Crystal	Symmetry	Method	Remark	Result
TiSn3C4	P3m1, trigonal	DFT-PBEsol	-	static dielectric constant ε0 16.6
CuAgBr2Cl2	C2, monoclinic	PBEsol+DMFT	not the ground state	largest lasting magnetic moment of any d shell in the paramagnetic regime 0.012 μB; largest instantaneous d-shell magnetic moment 0.205 μB; quasiparticle mass renormalisation 1.000
IrInS	Pmn2_1, orthorhombic	SOGGA	doubtful	average high-frequency dielectric constant 23.84; long-wavelength index of refraction (isotropic average) 4.882
SrZrCu2Zn2	P-3m1, trigonal	DFT-HSE06	-	cell volume per atom 20.4 Å3/atom